First-principles data

1. Hf (P63/mmc), Co_Hf at the (0001) I2 stacking fault: DFT (r2SCAN) (remark: this method missed its lab check; a lower structure may be missing) Δγ per 1% of sites (dilute random solution estimate) -11.2 mJ/m²